DFT results

Task: estimate the r²SCAN-D4/SMD//B3LYP-D4 with no outer waters result for the aqueous conversion of [In(C2H4NO2)2(H2O)2]⁺ (octahedral, singlet, ligand bound by 2 amine N and 2 carboxyl O) to [In(C2H4NO2)(C2H5NO2)(OH)(H2O)2]⁺ (octahedral, singlet, ligand bound by 1 amine N and 2 carboxyl O, protonated at amine N) (balanced by liquid water; ligand, in any protonation state: glycinate) (remark: not checked against measurements).
Answer: standard ΔG at 25 °C 11.4 kJ/mol

Task: estimate the LC-ωPBE-D3(BJ)/SMD//B3LYP-D4 with no outer waters result for the aqueous conversion of [Cu(NH3)(OH)(H2O)3]⁺ (square pyramidal, doublet) to [Cu(NH3)(OH)(H2O)2]⁺ (square planar, doublet) (equation balanced using liquid H2O) (remark: not checked against measurements).
Answer: standard ΔG at 25 °C -2.0 kJ/mol

Task: estimate the PBE0-D3(BJ)/SMD//B3LYP-D4 with no outer waters result for the aqueous conversion of [Sc(OH)4(H2O)2]⁻ (distorted octahedral, singlet) to [Sc(OH)4]⁻ (tetrahedral, singlet) (equation balanced using liquid H2O) (remark: not checked against measurements).
Answer: standard ΔG at 25 °C -22.6 kJ/mol

Q: What does r²SCAN-D4/SMD//B3LYP-D4 with no outer waters give for the aqueous conversion of [Ce(NH3)(OH)(H2O)7]³⁺ (capped square antiprismatic, singlet) to [Ce(NH3)(OH)(H2O)6]³⁺ (square antiprismatic, singlet) (equation balanced using liquid H2O) (remark: not checked against measurements)?
A: The standard ΔG at 25 °C is -7.7 kJ/mol.

Q: What does ωB97M-V/SMD//B3LYP-D4 with no outer waters give for the aqueous conversion of [In(C7H5O3)(OH)(H2O)4]⁺ (octahedral, singlet, ligand bound by 1 carboxyl O, protonated at phenolic O) to [In(C7H4O3)(H2O)4]⁺ (octahedral, singlet, ligand bound by 1 carboxyl O and 1 phenolic O) (balanced by liquid water; ligand, in any protonation state: salicylate) (remark: not checked against measurements)?
A: The standard ΔG at 25 °C is 1.2 kJ/mol.

Q: What does r²SCAN-D4/SMD//B3LYP-D4 with no outer waters give for the aqueous conversion of [Y(HO2)2(OH)(H2O)3] (distorted dodecahedral, singlet, ligand bound by 2 O and 2 OH, protonated at coordinated O ×2) to [Y(HO2)2(OH)(H2O)5] (capped square antiprismatic, singlet, ligand bound by 2 O and 1 OH, protonated at O and coordinated O) (balanced by liquid water; ligand, in any protonation state: peroxide) (remark: not checked against measurements)?
A: The standard ΔG at 25 °C is 15.1 kJ/mol.

Q: What does PBE0-D3(BJ)/SMD//B3LYP-D4 with no outer waters give for the aqueous conversion of [WO(OH)4(H2O)]⁻ (distorted octahedral, doublet) to [WO(OH)4]⁻ (square pyramidal, doublet) (equation balanced using liquid H2O) (remark: not checked against measurements)?
A: The standard ΔG at 25 °C is -20.9 kJ/mol.

Task: estimate the PBE0-D3(BJ)/SMD//B3LYP-D4 with no outer waters result for the aqueous conversion of [Fe(C6H5N3)(H2O)5]²⁺ (octahedral, quintet, ligand bound by 1 ring N, protonated at ring N) to [Fe(C6H5N3)(H2O)4]²⁺ (trigonal bipyramidal, quintet, ligand bound by 1 ring N, protonated at ring N) (balanced by liquid water; ligand, in any protonation state: benzotriazole) (remark: not checked against measurements).
Answer: standard ΔG at 25 °C 12.7 kJ/mol

Task: estimate the ωB97M-V/SMD//B3LYP-D4 with no outer waters result for the aqueous conversion of [In(C2H7NO)2(H2O)2]³⁺ (distorted octahedral, singlet, ligand bound by 2 alcohol OH and 2 amine N, protonated at coordinated alcohol O ×2) to [In(C2H7NO)2(H2O)4]³⁺ (pentagonal bipyramidal, singlet, ligand bound by 1 alcohol OH and 2 amine N, protonated at alcohol O and coordinated alcohol O) (balanced by liquid water; ligand, in any protonation state: ethanolamine) (remark: not checked against measurements).
Answer: standard ΔG at 25 °C 24.6 kJ/mol

Task: estimate the LC-ωPBE-D3(BJ)/SMD//B3LYP-D4 with no outer waters result for the aqueous conversion of [B(HPO4)(OH)2]⁻ (trigonal planar, singlet, ligand bound by 1 phosphoryl O, protonated at phosphoryl O) to [B(HPO4)(OH)2(H2O)]⁻ (tetrahedral, singlet, ligand bound by 1 phosphoryl O, protonated at phosphoryl O) (balanced by liquid water; ligand, in any protonation state: phosphate) (remark: not checked against measurements).
Answer: standard ΔG at 25 °C 31.5 kJ/mol

Q: What does PBE0-D3(BJ)/SMD//B3LYP-D4 with no outer waters give for the aqueous conversion of [NbOF(OH)3(H2O)]⁻ (distorted octahedral, singlet) to [NbO2F(OH)]⁻ (tetrahedral, singlet) (balanced by liquid water) (remark: not checked against measurements)?
A: The standard ΔG at 25 °C is 8.7 kJ/mol.

Q: What does LC-ωPBE-D3(BJ)/SMD//B3LYP-D4 with no outer waters give for the aqueous conversion of [Co(C2H4O7P2)(H2O)3]⁻ (octahedral, quintet, ligand bound by 1 alcohol O and 2 phosphoryl O, protonated at phosphoryl O) to [Co(C2H5O7P2)(OH)(H2O)3]⁻ (octahedral, singlet, ligand bound by 2 phosphoryl O, protonated at alcohol O and phosphoryl O) (balanced by liquid water; ligand, in any protonation state: 1-hydroxyethane-1,1-diphosphonate) (remark: not checked against measurements; a ligand is largely a radical, so the oxidation state is only formal)?
A: The standard ΔG at 25 °C is 31.0 kJ/mol.